First-principles data

With HSE06 (relaxed in HSE06), we obtain for interstitial H in amorphous Ga-Zn-O with an Ga/Zn atomic ratio of 1/1 (realization no. 7 of the 162-atom cell, electron chemical potential at the CBM, atomic reference ½H₂) (remark: a learned potential made the glass; the activation energy is too high, to judge by measurements) a lowest formation energy plus long-range migration barrier (charge +1) of 0.84 eV.
With HSE06 (relaxed in HSE06), we obtain for H interstitial in low-density amorphous InGaZnO₄ (5.24 g/cm³) (realization no. 8 of the 168-atom cell, electron chemical potential at the CBM, atomic reference ½H₂) (remark: a learned potential made the glass; the activation energy is too high, to judge by measurements) a lowest formation energy plus long-range migration barrier (charge +1) of 0.33 eV.
Calculations on hydrogen interstitial (H_i) in a-In-Hf-Zn-O with In:Hf:Zn = 3:1:2 (realization no. 5 of the 145-atom cell, electron chemical potential at the CBM, atomic reference ½H₂) with HSE (remark: a learned potential made the glass; the activation energy is too high, to judge by measurements on In-Ga-Zn oxides) yield a lowest formation energy plus long-range migration barrier (charge +1) of 0.55 eV.